Crystal  Space group  Case  Theory  Remark  Result
ordered W₀.₅Mo₀.₅S₂  P6̄m2  V_Mo center, growth conditions giving the lowest defect formation energy  r²SCAN+rVV10 with HSE06 band edges  -  ΔE_f(q = +1) with the Fermi energy at the VBM 4.87 eV; ΔE_f(q = -2) with the Fermi energy at the VBM 5.70 eV; ΔE_f(q = -3) with the Fermi energy at the VBM 7.19 eV; ΔE_f(q = -4) with the Fermi energy at the VBM 8.99 eV
Hg2ZnO3  Cmc21  (001) surface, ending in half a plane of O over 2 O  r2SCAN  -  work function 5.60 eV
two-layer pseudowollastonite (CaSiO₃)  -  F_O center, Wyckoff position 8f (0.23, 0.4, 0.39)  HSE06  -  transition level (1+/1-) above E_v 5.03 eV; transition level (1+/1-) below E_c 1.52 eV
K₂LiAlP₂  Ibam  Li_K center  r²SCAN with HSE06 band edges  -  no. of unpaired electrons for defect charge 0 0.00; no. of unpaired electrons for defect charge -1 1
LuNbO₄  P2/c  Hᵢ center  r²SCAN with HSE06 band edges  -  ZPL energy for hole capture by the -1 charge state 3.76 eV; Franck–Condon relaxation energy on hole trapping by the -1 charge state 2.48 eV; PL band maximum ħω_max for radiative capture of a VBM hole in charge state -1 1.28 eV; PL band width W(300 K) for hole capture by the -1 state 0.93 eV
Cu2CdGeTe2Se2  Fmm2  Mg on Cu's site, in the growth that favours it most  r²SCAN+rVV10 with HSE06 band edges  -  ΔE_f(q = +1) with the Fermi energy at the VBM 0.48 eV; ΔE_f(q = 0) with the Fermi energy at the VBM 1.07 eV
LuBiO₄  C2/c  (110) face, outermost layer O, subsurface Bi  r2SCAN  -  surface energy γ 1.18 J/m^2
Ca₂Mg₂As₃  C2/m  (101̄) face, outermost layer Mg, subsurface CaAs₂  r2SCAN  -  surface relaxation Δz of the outer Mg atoms (relative to the slab center, outward positive) -0.29 Å
Bi₂₅GaO₃₉  P1  Ga_Bi center, 1a (0.25, 0.07, 0.58), allowed μ_i giving the lowest defect ΔH_f  r²SCAN with HSE06 band edges  further charges may be stable  formation energy (E_F = E_g/2) 0.54 eV
rhombohedral Bi2Se3  R-3m  neutral Bi vacancy, Bi-rich  r²SCAN+rVV10  -  unrelaxed defect formation energy 3.51 eV
titanite (CaTiSiO₅)  C2/c  La_Ca center, growth conditions giving the lowest defect formation energy  r²SCAN with HSE06 band edges  further charges may be stable  formation energy (E_F = E_g/2) -1.66 eV
Pd5B2  C2/c  (001) surface, ending in B (out of PdB) over Pd (out of PdB) and Pd  r2SCAN  -  surface relaxation Δz of the outer B atoms (relative to the slab center, outward positive) -2.17 Å
delafossite AgAlO₂  R3̄m  Agᵢ center, assuming phase equilibrium with the bulk decomposition products  r²SCAN with HSE06 band edges  -  formation energy (E_F = E_g/2) 4.92 eV
CaB₅O₈(OH)·H₂O  P2₁/c  Li_Ca center  r²SCAN+rVV10 with HSE06 band edges  further charges may be stable  zero-phonon line (ZPL) for electron capture at q = 0 5.33 eV; lattice reorganization energy λ (e⁻ capture, initial q = 0) 3.25 eV; avg. phonon energy (e⁻ capture at q = 0) 80 meV; lower bound on the electron–phonon coupling strength (Huang–Rhys S) for electron capture at defect charge 0 40.6; classical electron capture barrier ΔE_b (initial charge 0) 0.33 eV; emission peak energy for radiative electron capture in charge state 0 2.08 eV
parsonsite (Pb₂UO₂(PO₄)₂)  -  V_O⁰ center, O-rich chemical potentials, position 2i, (x, y, z) = (0.36, 0.36, 0.89)  r2SCAN  -  unrelaxed defect formation energy 4.09 eV; ΔM_tot 2 Bohr magnetons
Ca₃AlP₃  Pnma  (101) face, outermost layer Ca (out of CaP), subsurface P (out of CaP) and Ca  r2SCAN  -  surface relaxation Δz of the outer Ca atoms (relative to the slab center, outward positive) 0.04 Å
suredaite (PbSnS₃)  -  (100) face, outermost layer Pb, subsurface S (out of SnS), S, Sn (out of SnS), S, Pb and S, from the bulk band edges  HSE06  -  EA 2.95 eV
ordered Mg₀.₇₅Zn₀.₂₅O  Pmmm  V_O center, 2s site at (0.5, 0, 0.24), at the chemical potential limit giving the lowest defect formation energy  r²SCAN with HSE06 band edges  further charges may be stable  formation energy (E_F = E_g/2) 2.38 eV
MgTiCrO₄  P1  randomly mixed alloy  r²SCAN+U  -  E_mix 9.2 meV per atom; regular-solution interaction parameter 0.128 eV per shared site; net magnetic spin moment μ_spin 0.00 μB per atom; mass density 4.13 g cm⁻³; deviation from Vegard's law, (V − V_Vegard)/V_Vegard -0.1 %
Bi₂WO₄(TeO₃)₂  C2/c  Oᵢ center  r²SCAN+rVV10 with HSE06 band edges  further charges may be stable  ZPL energy for hole capture by the -1 charge state 2.29 eV; Franck–Condon relaxation energy on hole trapping by the -1 charge state 1.37 eV; mean energy of the phonons coupled to hole capture by a centre of charge -1 42 meV; classical energy barrier for hole capture by multiphonon emission at charge -1 0.16 eV; PL band maximum ħω_max for radiative capture of a VBM hole in charge state -1 0.92 eV; PL band width W(300 K) for hole capture by the -1 state 0.69 eV
HfO2  Pca21  Ti on Hf's site next to a vacancy of Hf  HSE06  the host may rearrange around Ti_Hf–v_Hf(-1); Ti_Hf–v_Hf can rearrange into a lower defect  double acceptor level (1-/2-) above E_v 1.84 eV; double acceptor level (1-/2-) below E_c 4.25 eV
CsCl-type CsBr  -  Br vacancy hopping, q = +1  RPA+ on r²SCAN's orbitals  not checked against measurements  1NN hop barrier (d = 4.33 Å) 0.35 eV
TaCo₂B  P2₁/c  (001) face, outermost layer Ta, subsurface B  r2SCAN  -  surface relaxation Δz of the outer Ta atoms (relative to the slab center, outward positive) -0.23 Å
TaRuS₄  Pmn2₁  -  r²SCAN+rVV10  -  Ru spin moment magnitude (with SOC) 0.57 Bohr magnetons